crystal & space group & system & functional & result \\
\hline
cristobalite-type AlPO$_4$ & I$\bar{4}$, No. 82 & -2% (001) biaxial strain & DFT (PBEsol) & E$_{strain}$ 1.441 meV per atom; average in-plane normal stress (+ tensile, − compressive) -0.646 GPa \\
alpha-PbO2-type GeO$_2$ & - & -1.5% (001) biaxial strain & PET-MAD-S 1.6+D3(BJ) (machine-learned potential) & E$_{strain}$ 6.351 meV per atom; average in-plane normal stress (+ tensile, − compressive) -7.662 GPa \\
fluorite CaF$_2$ & - & +3.38% shear deformation between [110] and [001] & DFT (PBEsol) & E$_{strain}$ 1.553 meV per atom; shear stress component 1.106 GPa \\
rhombohedral VFe$_4$AlSi$_2$ & R$\bar{3}$m, No. 166 & -1.5% (10$\bar{1}$0) biaxial strain & SevenNet-l3i5 (machine-learned potential) & E$_{strain}$ 5.533 meV per atom; average in-plane normal stress (+ tensile, − compressive) -5.372 GPa \\
orthorhombic TiNiGe & Pnma, No. 62 & -0.75% (001) biaxial strain & HISS & E$_{strain}$ 1.590 meV per atom; average in-plane normal stress (+ tensile, − compressive) -2.596 GPa \\
trigonal CaSn$_2$ & P$\bar{3}$m1, No. 164 & ε_[11$\bar{2}$0] = +4.5%, uniaxial & DFT (PBEsol) & E$_{strain}$ 3.984 meV per atom; axial stress under uniaxial loading (tensile positive) 1.116 GPa \\
hexagonal MoO$_3$ & P6$_3$, No. 173 & -1.2% (10$\bar{1}$0) biaxial strain & PET-OMat-S (machine-learned potential) & E$_{strain}$ 1.803 meV per atom; average in-plane normal stress (+ tensile, − compressive) -2.018 GPa \\
Mg2Cd3S4Se & R3m & -1.5% biaxial strain in the (10-10) plane & r2SCAN meta-GGA & E$_{strain}$ 2.862 meV per atom; average in-plane normal stress (+ tensile, − compressive) -1.222 GPa \\
cubic LaCu$_4$In & F$\bar{4}$3m, No. 216 & -1% (001) biaxial strain & DFT (PBEsol) & E$_{strain}$ 1.429 meV per atom; average in-plane normal stress (+ tensile, − compressive) -1.300 GPa \\
monoclinic CsTlIn$_2$I$_4$ & P2/m, No. 10 & ε_[010] = +1%, uniaxial & r2SCAN meta-GGA & E$_{strain}$ 0.111 meV per atom; axial stress under uniaxial loading (tensile positive) 0.077 GPa \\
FrKI2 & R-3m & +3% biaxial strain in the (0001) plane & vdW-DF-cx & E$_{strain}$ 2.864 meV per atom; average in-plane normal stress (+ tensile, − compressive) 0.294 GPa \\
tetragonal CuAlSnSe$_4$ & I$\bar{4}$, No. 82 & +1% (001) biaxial strain & DFT (PBEsol) & E$_{strain}$ 0.779 meV per atom; average in-plane normal stress (+ tensile, − compressive) 0.505 GPa \\
beta-Al2TiO5 & Cmcm & -0.75% biaxial strain in the (100) plane & DFT (PBEsol) & E$_{strain}$ 1.040 meV per atom; average in-plane normal stress (+ tensile, − compressive) -2.208 GPa \\
anatase TiO2 & I41/amd & +3% shear strain between [100] and [001] & rigid-ion Morse (force field) & E$_{strain}$ 2.388 meV per atom; shear stress component 2.211 GPa \\
tetragonal YVO$_4$ & I4$_1$/amd, No. 141 & ε = +1.5% along [001], all other strain components zero & DFT (PBEsol) & E$_{strain}$ 2.538 meV per atom; axial stress under uniaxial loading (tensile positive) 4.437 GPa \\
monoclinic LiVF$_6$ & C2/m, No. 12 & ε_[001] = +1.2%, uniaxial & PET-OMAD-S (machine-learned potential) & E$_{strain}$ 0.135 meV per atom; axial stress under uniaxial loading (tensile positive) 0.268 GPa \\